First-principles data

Compound	System	Theory	Remark	Result
a-In–Ga–Zn–O with cation ratio In:Ga:Zn = 4:1:1	O atom (bonded to 5 In; 2.71 Å from the defect) at interstitial H (charge -1; as H on metal; nearest metals Ga at 1.6 Å, In at 2.0 Å, In at 3.1 Å, In at 3.3 Å and In at 3.4 Å)	LAK on r²SCAN geometries	such values missed their lab check; a learned potential made the glass; usually not the lowest form at this charge; includes a lasting rearrangement of the glass	quadrupole coupling C_Q of ¹⁷O 1.48 MHz
free-standing (011) slab of antipolar orthorhombic (Pbca) Hf₀.₅Zr₀.₅O₂ with 8 cation layers	indexed with a = 10.0 Å, b = 5.2 Å, c = 5.1 Å, alternating Hf/Zr layers, coverage of 6 H₂O per 73 Å² surface cell on each side	r²SCAN+rVV10	not checked against measurements	energy relative to the bulk monoclinic (P21/c) phase and free H2O at 0 K -7.0 meV per cation; energy of the crystal that it was cut from relative to the bulk monoclinic (P21/c) phase 21.6 meV per cation
reaction CHCHCHCHCHCCHCH* → CHCHCCHCH* + CHCHCH* on Al/Cu-terminated η2-CuAl(001) (axes b < c < a)	-	RPBE//rev-vdW-DF2	the surface itself rearranges	activation barrier from the adsorbed reactant 1.09 eV
Zn_Al defect near the interface between amorphous Al₂O₃ and the amorphous In₃GaZn₂O₈ beneath it	at a depth of 1.2 Å in amorphous Al₂O₃ from interface 2, 4-fold coordinated by O	TASK	one site in one model; shallow levels aren't counted	stable charge across the gap of amorphous In3GaZn2O8 -1 e
amorphous Ga-Zn oxide (Ga:Zn = 1:5)	Zn atom (bonded to 4 O at 1.93 to 1.99 Å), defect-free, quenched sample 3	LAK on r²SCAN geometries	such values missed their lab check; a learned potential made the glass; the sign means little, as η is near 1	quadrupole coupling C_Q of ⁶⁷Zn 14.2 MHz
Si(100)-(2×1), with one F on each dimer atom	etch step CF3(g) → CF3 (on the site's neighbour Si), with none of the surface's bonds parted (the first reaction of CF3• near the Si-Si back bond of (*Si)2(*SiF)SiF), 1.18 nm² cell	rev-vdW-DF2//r²SCAN+rVV10	not checked against measurements	adsorption energy before reaction (negative if bound) -0.20 eV; reaction energy (from the separated reactants to the product) -0.28 eV
AlN(101̄0) with 1 ML OH atop surface Al and 1 ML H atop surface N (one per site)	band of the Al-O stretch of O bonded to Al and Hf (mixed with the Hf-O stretch of O bonded to Al and Hf; one mode per cell) at the reacting site after the step O-H* + HfCl4 → O-HfCl3* + HCl, cell area 0.9 nm²	DFT-PBEsol	the product may have lower forms	mean length of the stretching bonds 1.741 Å
amorphous Ni₅₅W₄₅ with one added Ag atom	geometry-optimized from the largest cavities, site average	DFT-r2SCAN	a learned potential made the glass	Bader charge of Ag (at rest) -0.41 e; Bader volume of Ag (at rest) 15.4 Å³; magnetic moment of Ag (at rest) 0 μB; distance from Ag to its nearest atom (at rest) 2.50 Å